First-principles data

compound; system; method; remark; result
amorphous indium gallium zinc oxide with an atomic ratio of In:Ga:Zn = 1:1:4; "Zn atom (bonded to 4 O and 1 H; to 5 O without the defect; 1.77 Å from the defect) at an O vacancy holding one H (charge -1; as H on metal; the missing O was bonded to 4 Zn; nearest metals Zn at 1.9 Å, Zn at 2.1 Å, Zn at 2.1 Å, Zn at 2.8 Å and Zn at 3.0 Å)"; LAK on r2SCAN geometries; "such values missed their lab check; a learned potential made the glass; it may ionize in a larger cell; metals trap two of the electrons, and in HSE06 such forms are almost never as stable as charge +1"; C_Q(⁶⁷Zn) -14.0 MHz
bromellite (beryllium oxide); As interstitial defect (As(i)), lowest-energy state along the hop path; hybrid DFT (HSE06); "a rival form or path lies close; not checked against measurements"; "relaxation volume of the defect with charge -1, electron chemical potential at the VBM 28.2 Å3; relaxation volume at charge -1, Fermi level at the bottom of the conduction band 20.2 Å3"
Si dangling bond back-bonded to three O atoms near the interface of SiO2 on the polar (0001) and (000-1) faces of 4H-SiC; 4.6 Å into the amorphous SiO2 from interface 1, the Si face, (0001), of 4H-SiC against SiO2, total charge 0, reaction: Si-H + H2O → Si-OH + H2; r2SCAN + transition-state theory with a kT/h prefactor; "one path at one site in one model; not checked against measurements"; "log10 of the zero-point-energy-corrected forward reaction frequency in Hz (s⁻¹) at 125 °C -8.0; log10 of the zero-point-energy-corrected forward reaction frequency in Hz (s⁻¹) at 400 °C 0.8; zero-point-corrected log10 of the reverse reaction rate in s⁻¹ at 125 °C -20.3; zero-point-corrected log10 of the reverse reaction rate in s⁻¹ at 400 °C -6.5"
step from cyclo[C(CHC)CHCHCHCH]* and O* (initial state) to cyclo[C(CHC)CCHCHCH]* and OH* (final state) on the Ru(0001) facet; -; optB88-vdW//rev-vdW-DF2; not checked against measurements; ΔE of reaction with adsorbates at infinite separation 1.37 eV
the gas-phase reaction Hf(NHMe)(NMe2)3 → HfH(NMe2)3 + HN=CH2; -; PBE0-D3(BJ); "not checked against measurements; the saddle lies below the separated products"; "ΔH‡_298K for a single step 188.6 kJ mol⁻¹; Δ‡S (one step, 298 K, 1 bar) -24 J/(mol K)"
amorphous In-Ga-Zn oxide (In:Ga:Zn = 3:1:1); "O atom (bonded to 2 In and 1 Ga; 3.95 Å from the defect) at an O vacancy holding two H (charge +2; as one H on metal and a hydroxyl; the missing O was bonded to 3 In and 1 Ga; nearest metals Ga at 1.7 Å, In at 2.3 Å, In at 2.6 Å, In at 2.9 Å and In at 3.3 Å)"; DFT (r2SCAN); "not checked against measurements; a learned potential made the glass; without the cell's charged background, about 0.2 eV higher per unit of positive charge; with the core hole its sign may differ"; "ΔEB(O 1s, initial state) with respect to the pristine-film O average 0.13 eV; initial-state O 1s core-level shift (CLS) from the same atom's binding energy in the pristine structure -0.03 eV"
rutile TiO2 with 2 Al for Ti and 1 O vacancy in 8 formula units; lowest arrangement found, (110) film strained 50% of the way to the lattice of IrO2, space group Cm; r2SCAN+rVV10; not checked against measurements; "⟨Al–X⟩ bond length 1.885 angstrom; length of the shortest bond to any aluminum atom 1.796 angstrom; ECoN(Al) 5.5; maximum atomic displacement of Al relative to its ideal position 0.31 angstrom; ⟨Ti–X⟩ bond length 1.935 angstrom; length of the shortest bond to any titanium atom 1.768 angstrom"
amorphous gallium-zinc oxide (5:1 Ga:Zn); "O atom (of a hydroxyl; neighbours Ga at 1.82 Å (which has 4 O), Ga at 1.97 Å (6 O); H at 0.979 Å; 0.98 Å from the defect) at interstitial H (charge +1; as a hydroxyl; nearest metals Ga at 2.3 Å, Ga at 2.4 Å, Ga at 2.5 Å, Ga at 2.5 Å and Ga at 3.1 Å)"; HSE06 on r2SCAN geometries; "such values missed their lab check; a learned potential made the glass"; "oxygen-17 quadrupolar coupling C_Q -5.95 MHz; EFG tensor asymmetry 0.80"
underdense amorphous InGaZnO4 of density 4.75 g/cm³; "O atom (bonded to 2 In and 1 Ga; 2.84 Å from the defect) at an O vacancy holding one H (charge -1; as H on metal; the missing O was bonded to 2 In and 1 Zn; nearest metals Zn at 1.8 Å, In at 2.3 Å, In at 2.3 Å, Ga at 3.2 Å and Ga at 3.7 Å)"; HSE06 on r2SCAN geometries; "such values missed their lab check; a learned potential made the glass; metals trap two of the electrons, and in HSE06 such forms are almost never as stable as charge +1"; oxygen-17 quadrupolar coupling C_Q 4.78 MHz
bare anatase TiO2(101); ordered monolayer of the alcohol C8H18O (R-OH → RO* + H*, R = octyl, H* on a surface anion), 2.58 molecules per nm², 1 per cell; rev-vdW-DF2; "not checked against measurements; protons moved, so the layer isn't quite the equation's product"; "ΔE_rxn per molecule (vs uncoated surface + gas, negative if favourable) -1.52 eV; reaction energy per unit area relative to the uncoated surface and gas-phase molecules (negative = favorable) -3.9 eV/nm²"
freestanding (001)-oriented monoclinic Hf0.5Zr0.5O2 (P21/c) thin film with a thickness of 12 cation layers; clean surfaces, Hf and Zr occupying alternate lattice planes; r2SCAN+rVV10; "not checked against measurements; the k-mesh can miss a band edge"; "surface ionization potential on the side where the vacuum level lies higher 7.31 eV; ionization energy of the surface with the lower vacuum level 7.02 eV; EEA on the high-vacuum-level side of the film 3.64 eV; electron affinity (EA) on the lower-vacuum-level side 3.35 eV; theoretical energy gap (counting any surface states) 3.7 eV"
c-[CCCHCHCH] adsorbed on Mo3Si(110) with Si termination; -; RPBE//rev-vdW-DF2; the same calculation in rev-vdW-DF2 missed its lab check; formation energy referenced to gas-phase CH4 and H2 7.17 eV
chlorine loss from adsorbed MoOCl2 (MoOCl2* → MoOCl* + Cl*) on the Mo/Si-terminated (110) slab of tetragonal MoSi2; -; r2SCAN+rVV10//rev-vdW-DF2; this method puts whole depositions too far uphill; ΔE of reaction with adsorbates at infinite separation 0.05 eV
pair of neutral Mg and Au atoms in vacuum; lowest state found, referenced to the free atoms; scalar-relativistic PBE0; not checked against measurements; "interaction energy ΔE_int at 0.6 Å 781.0 eV; interaction energy ΔE_int at 0.7 Å 461.6 eV; interaction energy ΔE_int at 0.8 Å 285.1 eV; interaction energy ΔE_int at 0.9 Å 181.0 eV; interaction energy ΔE_int at 1 Å 117.0 eV; interaction energy ΔE_int at 1.1 Å 75.62 eV"
native oxide of molybdenum, modeled as amorphous MoO3 with 4.1 OH per nm²; H2 adsorbed, 1.46 nm² supercell; rev-vdW-DF2//r2SCAN+rVV10; "not checked against measurements; one patch of a glass that a learned potential made"; adsorption energy of the intact molecule, negative when bound -0.12 eV
dried amorphous SiO2, with strained, exposed Si and 1.4 free OH per nm²; "surface Si atom (bonded to 4 O, and to O of the adsorbate; 1.5 Å below the adsorbate-free surface's top heavy atom) beside intact adsorbed SiMe3(OEt), coverage 0.69 per nm²"; r2SCAN+rVV10; "one small patch, and a learned potential made the glass; the surface is metastable, as it has a lower form"; "d_min(Si–O) 1.70 angstrom; maximum Si–O bond length 1.75 angstrom; distance from surface Si to the bonded O atom of the adsorbate 1.81 angstrom"